First-principles data

- Mg2Ag8Au (space group C2/m): r²SCAN DOS(E_F) (with SOC) 0.26 per eV per atom
- TlInBi (space group P-6m2): r2SCAN+rVV10 DOS(E_F) (with SOC) 0.44 per eV per atom
- Pd5Sn7 (space group I4mm): r²SCAN DOS(E_F) (with SOC) 0.32 per eV per atom
- Sr2Rh3Ir (space group R-3m): r²SCAN DOS(E_F) (with SOC) 0.86 per eV per atom
- LaAg2Sn (space group P63/mmc): r²SCAN DOS(E_F) (with SOC) 0.80 per eV per atom
- Ba2ScSb2 (space group Ibam): r2SCAN+rVV10 DOS(E_F) (with SOC) 0.29 per eV per atom
- YMn6Sn6 (space group P6/mmm): r²SCAN DOS(E_F) (with SOC) 0.63 per eV per atom
- AuSe3 (space group Pnma): r2SCAN+rVV10 DOS(E_F) (with SOC) 0.43 per eV per atom
- Ca4Ir7As6 (space group Im-3m): r²SCAN DOS(E_F) (with SOC) 0.44 per eV per atom
- HfMn6Ge6 (space group P6/mmm): r²SCAN DOS(E_F) (with SOC) 0.25 per eV per atom
- CoRhSn4 (space group I4/mcm): r²SCAN DOS(E_F) (with SOC) 0.36 per eV per atom
- Pd2Pt3Cu3 (space group C2/m): r²SCAN DOS(E_F) (with SOC) 0.84 per eV per atom
- SrRhBi2 (space group P4/nmm): r2SCAN+rVV10 DOS(E_F) (with SOC) 0.52 per eV per atom
- Y5Ru2Te2 (space group Cmce): r2SCAN+rVV10 DOS(E_F) (with SOC) 0.41 per eV per atom
- KCr5Te6Se2 (space group C2/m): r2SCAN+rVV10 DOS(E_F) (with SOC) 0.21 per eV per atom
- SrNiSb (space group P-6m2): r2SCAN+rVV10 DOS(E_F) (with SOC) 0.68 per eV per atom